W (tungsten) (space group No. 223), substitutional Zn dopant, energetically preferred site among the inequivalent ones by r2SCAN (remark: not checked against measurements) => dissolution energy of Zn, referenced to bulk Zn 1.06 eV
bare (111) surface of cubic bixbyite In2O3, etch step *OH + *OH → *O + H2O(g) (H2O forming from OH and a neighbouring OH; once the site has reacted with 2 HF), cell area 1.78 nm² by r2SCAN+rVV10 (remark: the initial surface may have a lower form) => zero-point correction to the activation barrier -0.08 eV, zero-point energy correction to ΔE_rxn, products separated -0.09 eV
rutile germanium dioxide, Ni-for-Ge substitution, charge -2, spin 1, about D2h symmetry, nucleus: Ge with 6 O at 1.81 to 1.93 Å, 2.84 Å from the atom with the most spin, mean of 2 alike by r2SCAN on HSE06 geometries => e²qQ/h of ⁷³Ge -28.6 MHz, Voronoi atomic spin population ρ 0.000 electrons
4H-silicon carbide (space group No. 186), As at an interstitial site, 4H polytype, neutral, 1 unpaired electron(s) by PBEsol (remark: from a small supercell, whose images affect the defect strongly) => shortest As–Si distance around As (×2) 2.19 Å, As–Si distance (3rd nearest Si atom) 2.20 Å, 4th shortest As–Si interatomic distance 2.22 Å
A-lanthanum oxide, Sr-for-La substitution complexed with H at an interstitial site, charge -1, spin 1/2, about Cs symmetry, nucleus: La with 7 O at 2.32 to 2.81 Å, 4.76 Å from the atom with the most spin by HSE06 (remark: this charge is never the stable one) => Voronoi atomic spin population ρ 0.004 electrons, p-orbital spin population in the atom's PAW sphere 0.001 electrons, atomic d spin population ρd (PAW sphere) 0.001 electrons, f-orbital spin population in the atom's PAW sphere 0.001 electrons
Ge(001)-(2×1)-Cl surface, reaction GeCl2(g) + Cl* → GeCl3* (insertion in a surface bond) at a surface Ge atom, 2.56 nm² supercell by HSE06-D3(BJ)//r2SCAN+rVV10 (remark: not checked against measurements) => surface reaction barrier from the adsorbed reactant, E_act 0.54 eV, apparent activation energy (TS relative to the separated reactants) 0.11 eV, activation energy for the back reaction 1.08 eV, effective energy barrier (largest climb from any state to any later state on the path) 0.54 eV
zinc-blende gallium phosphide, Sn-for-P substitution, charge -1, atom: Ga with 3 P at 2.36 Å and 1 Sn at 2.50 Å, 2.5 Å from the defect by r2SCAN => Ga Bader charge q (ground state) 0.56 e, Ga Bader charge variation ΔQ with respect to the perfect lattice -0.24 e
a free-standing (101) film of 12 cation layers cut from polar orthorhombic (Pca21) ZrO2, polar axis c, with 1 × (F⁻ added on the positive face and O replaced by F on the negative face) per 37 Å² cell by PBEsol on r2SCAN+rVV10 geometries (remark: not checked against measurements; rough, as the bare film leaves this phase) => energy of reaction of HF with the clean slab to give surface charges and H2O, per charge pair (negative if downhill) -2.753 eV
In-Ga-O in the amorphous phase (In:Ga at. ratio 1:2), O atom (neighbours Ga at 1.86 Å (which has 4 O), In at 2.09 Å (5 O), Ga at 2.12 Å (5 O), In at 2.26 Å (6 O)), quenched structure 4, no defects by r2SCAN (remark: not checked against measurements; a learned potential made the glass) => initial-state oxygen 1s core-electron binding energy minus its mean value in the film without defects -0.20 eV
α-cristobalite SiO2(101) with 4.9 NH2 per nm², etch step (*O)3Si(OH) + H2O(g) → (*O)2Si(OH)2 + *OH (H2O breaking the Si-O back bond), 1.63 nm² cell by HSE06-D3(BJ)//r2SCAN+rVV10 (remark: the surface is metastable, as it has a lower form) => computed Eg of the thin slab before reaction, surface states included 6.18 eV, highest occupied level of the slab relative to the vacuum level before reaction -6.90 eV, vacuum-referenced lowest unoccupied eigenvalue of the slab prior to the step -0.72 eV, computed electronic gap of the thin slab model at the TS geometry, counting surface states 6.08 eV, computed thin-slab band gap including surface states with the products adsorbed 6.17 eV
PH3 on Cl- and NH-terminated β-Si3N4(0001) (6.0 and 6.0 per nm², respectively), adsorbed without dissociation, 0.67/nm² by r2SCAN+rVV10 => shortest nonbonded P···Cl distance between adsorbate P and surface Cl 3.54 Å, largest-magnitude change in P-H bond length on adsorption (signed) 0.000 Å
(111) surface of CoSi2, terminated by a Si-Co-Si trilayer and initially bare, after adsorbing 16.4 N per square nanometre, 1.10 nm² supercell by r2SCAN+rVV10 (remark: a rebuilt layer, which a real surface needn't reach; from a provisional projection; r2SCAN+rVV10's magnetism here may be an artefact) => ICOHP_avg,before of retained Co–Si back bonds for surface Co that ends up bonded to 1 added N -1.84 eV, avg. ICOHP (Co–Si back bonds, intact), after modification, surface Co bound to 1 added N -2.34 eV